Calculated properties

Formula & System & Functional & Dissolution energy of selenium [eV] & Enthalpy of dissolution per Se atom at saturation [eV] & Se-induced volume change per dopant atom [Å^3] \\
\hline
AlTa$_3$C$_2$ MAX phase & Se at infinite dilution & r2SCAN & 1.78 & 3.21 & 0.6 \\
ε-FeSi-type NiSi & Se at infinite dilution & r2SCAN & 2.13 & 2.82 & 8.0 \\